Relaxed structures from a DFT study of the reaction TiI4* → TiI3* + I* on Al-terminated γ-TiAl(110) precovered with 3.7 CH3CH(CH2)CH3 per nm²

They can include metastable forms and reference structures, such as a clean host or a free molecule. Learned potentials proposed many of the starting structures, and made any amorphous part.

A slab (Al48C20H45Ti36), relaxed in rev-vdW-DF2 with the first 48 atoms held:
149
Lattice="12.1905 0 0 -4.0635 11.2331 0 0 0 27.5" pbc="T T F"
Al 0 1.404 6
Al 4.064 1.404 6
Al 8.127 1.404 6
Al 0 4.212 6
Al 4.064 4.212 6
Al 8.127 4.212 6
Al 0 7.021 6
Al 4.064 7.021 6
Al 8.127 7.021 6
Al 0 9.829 6
Al 4.064 9.829 6
Al 8.127 9.829 6
Ti 2.032 0 7.404
Ti 6.095 0 7.404
Ti 10.159 0 7.404
Ti 2.032 2.808 7.404
Ti 6.095 2.808 7.404
Ti 10.159 2.808 7.404
Ti -2.032 5.617 7.404
Ti 2.032 5.617 7.404
Ti 6.095 5.617 7.404
Ti -2.032 8.425 7.404
Ti 2.032 8.425 7.404
Ti 6.095 8.425 7.404
Al 0 1.404 8.808
Al 4.064 1.404 8.808
Al 8.127 1.404 8.808
Al 0 4.212 8.808
Al 4.064 4.212 8.808
Al 8.127 4.212 8.808
Al 0 7.021 8.808
Al 4.064 7.021 8.808
Al 8.127 7.021 8.808
Al 0 9.829 8.808
Al 4.064 9.829 8.808
Al 8.127 9.829 8.808
Ti 2.032 0 10.212
Ti 6.095 0 10.212
Ti 10.159 0 10.212
Ti 2.032 2.808 10.212
Ti 6.095 2.808 10.212
Ti 10.159 2.808 10.212
Ti -2.032 5.617 10.212
Ti 2.032 5.617 10.212
Ti 6.095 5.617 10.212
Ti -2.032 8.425 10.212
Ti 2.032 8.425 10.212
Ti 6.095 8.425 10.212
Al 0.003 1.441 11.617
Al 4.063 1.388 11.639
Al 8.13 1.372 11.605
Al 4.063 4.204 11.637
Al 8.121 4.173 11.607
Al -0.007 4.268 11.624
Al 4.069 7.011 11.613
Al 8.114 7.014 11.604
Al 4.061 9.826 11.611
Al 8.134 9.839 11.589
Al -0.011 7.048 11.677
Al 0.011 9.82 11.72
Ti 1.973 0.032 12.984
Ti 10.225 0.024 13.004
Ti 10.171 2.842 12.984
Ti 1.988 2.865 13.048
Ti 6.158 5.548 12.987
Ti 6.12 8.406 12.953
Ti 6.123 2.718 13.052
Ti 10.014 5.628 13.071
Ti 2.056 5.679 13.101
Ti -2.123 8.412 13.065
Ti 2.13 8.427 13.165
Ti 2.075 11.195 13.189
Al 3.943 1.416 14.327
Al 8.26 1.379 14.279
Al 4.121 4.197 14.341
Al -0.074 4.321 14.316
Al 4.242 6.955 14.306
Al 4.308 9.81 14.329
Al 8.128 9.861 14.317
Al -0.142 7.063 14.382
Al -0.059 1.427 14.689
Al 8.069 4.151 14.737
Al 8.049 7.045 14.659
H 1.7 8.867 15.211
Al -1.198 9.756 15.178
C 2.404 9.752 15.193
H 1.749 10.67 15.256
H 6.417 7.981 16.343
H 4.341 9.766 16.346
C 7.256 7.281 16.52
C 3.227 9.682 16.546
C -0.029 1.904 16.66
H 8.471 2.538 16.653
C 8.272 3.631 16.709
H 5.433 3.948 16.699
H 3.505 7.512 16.658
H 6.398 10.872 16.667
H 0.963 2.37 16.827
H -0.765 2.731 16.755
H 6.781 6.32 16.789
H 2.56 0.282 16.852
H 7.164 0.586 16.921
H 0.171 11.02 16.909
H 9.255 4.06 16.988
C -0.859 10.619 16.968
H -2.205 6.828 17.055
H 5.837 2.312 17.247
C 3.087 8.338 17.258
H 2.034 8.095 17.445
H 8.496 8.804 17.369
C 5.856 3.375 17.54
C 2.945 10.871 17.459
C 10.513 0.221 17.603
H 9.723 0.989 17.564
H 0.459 0.094 17.736
C 8.121 7.801 17.668
C -0.314 0.886 17.775
H 1.909 10.855 17.819
C 7.272 3.853 17.859
C 9.332 6.907 17.941
H -0.162 8.105 17.917
H 7.203 4.936 18.053
H 9.009 5.891 18.207
H 3.628 8.356 18.216
H 3.615 10.856 18.331
H 5.186 3.5 18.406
H -2.131 9.668 18.425
C -1.092 10.037 18.373
H 6.225 10.78 18.445
C -0.156 8.876 18.703
H -2.261 7.289 18.779
H 6.402 8.588 18.771
H 0.875 9.239 18.825
H 7.853 2.108 19.039
C 7.301 7.979 18.953
H 2.455 0.747 19.241
C -0.244 1.56 19.152
C 7.784 3.202 19.151
H 0.706 2.097 19.292
H 11.132 2.296 19.251
H 6.969 6.999 19.334
H 4.16 0.289 19.44
H 8.789 3.572 19.412
C -0.936 11.134 19.436
H -0.439 8.393 19.652
H 7.891 8.467 19.748
H 11.842 0.826 19.969
H 7.112 3.413 19.999
H -1.154 10.749 20.446
